Compound  System  Method  Remark  Result
amorphous In-Ga-Zn-O (In:Ga:Zn = 10:1:1)  In atom (bonded to 6 O at 2.12 to 2.22 Å), pristine, quenched model 7  r2SCAN with semicore states  such values missed their lab check, which had only other elements; a learned potential made the glass  indium-115 quadrupolar coupling C_Q 80 MHz
a-In-Zn-O (cation ratio In:Zn = 1:2)  In atom (bonded to 5 O; 3.88 Å from the defect) at an O vacancy (charge 0; the missing O was bonded to 1 In and 3 Zn; nearest metals Zn at 1.5 Å, Zn at 1.7 Å, Zn at 1.8 Å, In at 2.8 Å and In at 2.9 Å)  r2SCAN meta-GGA  such values missed their lab check, which had only other elements; a learned potential made the glass  indium-115 quadrupolar coupling C_Q 161 MHz; quadrupole asymmetry parameter η 0.66
amorphous In-Ga-Zn-O (In:Ga:Zn = 4:1:1)  In atom (with a share of the trapped electrons; neighbours O at 2.12, 2.15 and 2.21 Å; nearest metal In at 2.99 Å; 1.71 Å from the defect) at an O vacancy with one H 4.0 Å away (charge -1; as H on metal; the missing O was bonded to 4 In; the metals nearest to the vacant site are In at 1.7 Å, In at 1.9 Å, In at 2.0 Å, Zn at 3.7 Å and Ga at 3.8 Å)  LAK on r2SCAN geometries  such values missed their lab check, which had only other elements; a learned potential made the glass; metals trap two of the electrons, and in HSE06 such forms are almost never as stable as charge +1  indium-115 quadrupolar coupling C_Q -294 MHz; quadrupole asymmetry parameter η 0.57
amorphous In-Ga-Zn-O (In:Ga:Zn = 3:1:1)  In atom (bonded to 6 O; 3.74 Å from the defect) at an O vacancy (charge +2; the missing O was bonded to 2 In and 1 Ga; nearest metals Ga at 2.1 Å, In at 2.2 Å, In at 2.3 Å, In at 3.1 Å and Zn at 3.4 Å)  LAK on r2SCAN geometries  such values missed their lab check, which had only other elements; a learned potential made the glass  indium-115 quadrupolar coupling C_Q 166 MHz
amorphous In-Ga oxide (In:Ga = 3:1)  In atom (bonded to 6 O; 3.19 Å from the defect) at an O vacancy (charge +2; the missing O was bonded to 3 In; nearest metals In at 2.5 Å, In at 2.6 Å, In at 2.9 Å, Ga at 3.1 Å and In at 3.2 Å)  LAK on r2SCAN geometries  such values missed their lab check, which had only other elements; a learned potential made the glass; includes a lasting rearrangement of the glass  indium-115 quadrupolar coupling C_Q 181 MHz
amorphous In-Ga-Zn oxide (In:Ga:Zn = 3:2:1)  In atom (bonded to 5 O; 2.74 Å from the defect) at interstitial H (charge -1; as a hydroxyl; nearest metals Zn at 2.4 Å, Zn at 2.6 Å, Ga at 2.7 Å, In at 2.7 Å and In at 3.0 Å)  LAK on r2SCAN geometries  such values missed their lab check, which had only other elements; a learned potential made the glass; metals trap two of the electrons, and in HSE06 such forms are almost never as stable as charge +1; includes a lasting rearrangement of the glass; the sign means little, as η is near 1  indium-115 quadrupolar coupling C_Q -112 MHz
a-In-Zn-O (cation ratio In:Zn = 5:1)  In atom (bonded to 6 O at 2.13 to 2.30 Å), pristine, quenched model 5  LAK on r2SCAN geometries  such values missed their lab check, which had only other elements; a learned potential made the glass  indium-115 quadrupolar coupling C_Q 142 MHz
amorphous In-Ga oxide (In:Ga = 1:5)  In atom (bonded to 6 O; 2.78 Å from the defect) at interstitial H (charge +1; as a hydroxyl; nearest metals Ga at 2.4 Å, Ga at 2.6 Å, Ga at 2.7 Å, In at 2.8 Å and In at 2.9 Å)  r2SCAN meta-GGA  such values missed their lab check, which had only other elements; a learned potential made the glass; the sign means little, as η is near 1  indium-115 quadrupolar coupling C_Q 230 MHz; quadrupole asymmetry parameter η 0.92
amorphous InGaZnO4  In atom (bonded to 4 O and 1 H; to 6 O without the defect; 1.91 Å from the defect) at an O vacancy with one H 4.0 Å away (charge -1; as H on metal; the missing O was bonded to 1 In, 1 Ga and 1 Zn; the metals nearest to the vacant site are Ga at 1.4 Å, In at 1.7 Å, Zn at 2.2 Å, Zn at 3.3 Å and In at 3.5 Å)  LAK on r2SCAN geometries  such values missed their lab check, which had only other elements; a learned potential made the glass; metals trap two of the electrons, and in HSE06 such forms are almost never as stable as charge +1  indium-115 quadrupolar coupling C_Q 120 MHz
amorphous In-Ga-Zn oxide (In:Ga:Zn = 2:1:3)  In atom (bonded to 5 O; to 6 O without the defect; 2.56 Å from the defect) at an O vacancy holding two H (charge +2; as one H on metal and a hydroxyl; the missing O was bonded to 3 In and 1 Zn; nearest metals In at 2.1 Å, In at 2.1 Å, Zn at 2.5 Å, In at 2.6 Å and Zn at 3.2 Å)  r2SCAN meta-GGA  such values missed their lab check, which had only other elements; a learned potential made the glass  indium-115 quadrupolar coupling C_Q -272 MHz; quadrupole asymmetry parameter η 0.64
amorphous In-Ga-Zn oxide (In:Ga:Zn = 1:4:1)  In atom (bonded to 6 O; 3.89 Å from the defect) at interstitial H (charge -1; as H on metal; nearest metals In at 1.7 Å, Ga at 2.6 Å, In at 2.7 Å, Ga at 2.8 Å and Zn at 2.8 Å)  LAK on r2SCAN geometries  such values missed their lab check, which had only other elements; a learned potential made the glass; usually not the lowest form at this charge; the sign means little, as η is near 1  indium-115 quadrupolar coupling C_Q 226 MHz
amorphous In-Ga-Zn-O (In:Ga:Zn = 1:2:1)  In atom (with a share of the trapped electrons; neighbours O at 2.13, 2.19, 2.23, 2.30 and 2.47 Å; nearest metal Zn at 2.66 Å; 2.08 Å from the defect) at an O vacancy (charge 0; the missing O was bonded to 2 In, 1 Ga and 1 Zn; nearest metals Zn at 1.7 Å, In at 2.1 Å, In at 2.1 Å, Ga at 2.5 Å and In at 3.3 Å)  HSE06 on r2SCAN geometries  such values missed their lab check, which had only other elements; a learned potential made the glass  indium-115 quadrupolar coupling C_Q -100 MHz; quadrupole asymmetry parameter η 0.43
a-In-Zn-O (cation ratio In:Zn = 2:1)  In atom (bonded to 6 O; 3.75 Å from the defect) at an O vacancy (charge +2; the missing O was bonded to 3 In; nearest metals In at 2.3 Å, In at 2.7 Å, In at 2.8 Å, Zn at 2.9 Å and Zn at 3.0 Å)  r2SCAN meta-GGA  such values missed their lab check, which had only other elements; a learned potential made the glass; includes a lasting rearrangement of the glass  indium-115 quadrupolar coupling C_Q 155 MHz; quadrupole asymmetry parameter η 0.78
a-In-Ga-O (cation ratio In:Ga = 1:1)  In atom (bonded to 6 O; 2.61 Å from the defect) at interstitial H (charge +1; as a hydroxyl; nearest metals Ga at 2.4 Å, Ga at 2.5 Å, In at 2.6 Å, In at 2.6 Å and In at 2.7 Å)  LAK on r2SCAN geometries  such values missed their lab check, which had only other elements; a learned potential made the glass; the sign means little, as η is near 1  indium-115 quadrupolar coupling C_Q -252 MHz
a-In-Zn-O (cation ratio In:Zn = 1:1)  In atom (bonded to 5 O; 3.62 Å from the defect) at interstitial H (charge -1; as a hydroxyl; nearest metals Zn at 2.3 Å, Zn at 2.5 Å, In at 2.8 Å, Zn at 3.3 Å and In at 3.3 Å)  LAK on r2SCAN geometries  such values missed their lab check, which had only other elements; a learned potential made the glass; it may ionize in a larger cell; metals trap two of the electrons, and in HSE06 such forms are almost never as stable as charge +1  indium-115 quadrupolar coupling C_Q -364 MHz
a-In-Ga-O (cation ratio In:Ga = 2:1)  In atom (bonded to 6 O; 3.16 Å from the defect) at interstitial H (charge -1; as H on metal; nearest metals In at 1.9 Å, In at 1.9 Å, Ga at 2.6 Å, In at 3.2 Å and Ga at 3.3 Å)  r2SCAN meta-GGA  such values missed their lab check, which had only other elements; a learned potential made the glass; usually not the lowest form at this charge; includes a lasting rearrangement of the glass  indium-115 quadrupolar coupling C_Q 137 MHz; quadrupole asymmetry parameter η 0.67
a-In-Zn-O (cation ratio In:Zn = 1:5)  In atom (with a share of the trapped electrons; neighbours O at 2.13, 2.22, 2.29 and 2.34 Å; nearest metal Zn at 2.55 Å; 1.93 Å from the defect) at an O vacancy with one H 4.0 Å away (charge -1; as H on metal; the missing O was bonded to 4 Zn; the metals nearest to the vacant site are In at 1.9 Å, Zn at 2.0 Å, Zn at 2.0 Å, Zn at 2.0 Å and In at 3.2 Å)  r2SCAN meta-GGA  such values missed their lab check, which had only other elements; a learned potential made the glass; it may ionize in a larger cell; metals trap two of the electrons, and in HSE06 such forms are almost never as stable as charge +1  indium-115 quadrupolar coupling C_Q -374 MHz; quadrupole asymmetry parameter η 0.48
amorphous In2O3  In atom (bonded to 5 O; to 6 O without the defect; 3.90 Å from the defect) at interstitial H (charge -1; as a hydroxyl; nearest metals In at 2.6 Å, In at 2.7 Å, In at 2.7 Å, In at 2.8 Å and In at 2.9 Å)  LAK on r2SCAN geometries  such values missed their lab check, which had only other elements; a learned potential made the glass; it may ionize in a larger cell; metals trap two of the electrons, and in HSE06 such forms are almost never as stable as charge +1; includes a lasting rearrangement of the glass  indium-115 quadrupolar coupling C_Q 164 MHz
amorphous In-Ga-Zn-O (In:Ga:Zn = 2:3:1)  In atom (bonded to 4 O; to 5 O without the defect; 3.75 Å from the defect) at an O vacancy (charge +2; the missing O was bonded to 1 In and 2 Ga; nearest metals In at 1.9 Å, Ga at 2.5 Å, Ga at 2.6 Å, Ga at 3.0 Å and Ga at 3.3 Å)  HSE06 on r2SCAN geometries  such values missed their lab check, which had only other elements; a learned potential made the glass  indium-115 quadrupolar coupling C_Q -269 MHz
amorphous In-Ga-Zn-O (In:Ga:Zn = 5:1:6)  In atom (neighbours O at 2.15, 2.18, 2.20, 2.23 and 2.27 Å; H at 1.96 Å; nearest metal Zn at 3.01 Å; 1.96 Å from the defect) at an O vacancy holding one H (charge +1; as H on metal; the missing O was bonded to 3 In; nearest metals In at 2.1 Å, In at 2.3 Å, In at 2.5 Å, Zn at 3.4 Å and In at 3.5 Å)  HSE06 on r2SCAN geometries  such values missed their lab check, which had only other elements; a learned potential made the glass  indium-115 quadrupolar coupling C_Q 144 MHz; quadrupole asymmetry parameter η 0.14
amorphous In-Ga-Zn-O (In:Ga:Zn = 1:1:2)  In atom (bonded to 5 O; to 6 O without the defect; 2.41 Å from the defect) at an O vacancy (charge +2; the missing O was bonded to 4 In; nearest metals In at 2.3 Å, In at 2.4 Å, In at 2.4 Å, Zn at 2.8 Å and In at 3.3 Å)  LAK on r2SCAN geometries  such values missed their lab check, which had only other elements; a learned potential made the glass; includes a lasting rearrangement of the glass  indium-115 quadrupolar coupling C_Q -212 MHz
amorphous In-Ga-Zn-O (In:Ga:Zn = 5:1:3)  In atom (bonded to 5 O at 2.05 to 2.25 Å), pristine, quenched model 5  LAK on r2SCAN geometries  such values missed their lab check, which had only other elements; a learned potential made the glass  indium-115 quadrupolar coupling C_Q 244 MHz
amorphous In-Ga-Zn-O (In:Ga:Zn = 3:1:2)  In atom (bonded to 5 O; 3.44 Å from the defect) at interstitial H (charge +1; as a hydroxyl; nearest metals In at 2.4 Å, In at 2.4 Å, Ga at 2.4 Å, Zn at 2.6 Å and Zn at 3.2 Å)  LAK on r2SCAN geometries  such values missed their lab check, which had only other elements; a learned potential made the glass  indium-115 quadrupolar coupling C_Q 109 MHz
amorphous In-Ga-Zn-O (In:Ga:Zn = 2:1:2)  In atom (bonded to 5 O at 2.06 to 2.39 Å), pristine, quenched model 5  r2SCAN with semicore states  such values missed their lab check, which had only other elements; a learned potential made the glass; the sign means little, as η is near 1  indium-115 quadrupolar coupling C_Q -335 MHz
amorphous In-Zn oxide (In:Zn = 1:3)  In atom (bonded to 6 O; 3.49 Å from the defect) at interstitial H (charge -1; as H on metal; nearest metals Zn at 1.7 Å, Zn at 1.8 Å, Zn at 2.4 Å, Zn at 3.0 Å and Zn at 3.3 Å)  r2SCAN meta-GGA  such values missed their lab check, which had only other elements; a learned potential made the glass; it may ionize in a larger cell; usually not the lowest form at this charge; the sign means little, as η is near 1  indium-115 quadrupolar coupling C_Q 335 MHz; quadrupole asymmetry parameter η 0.99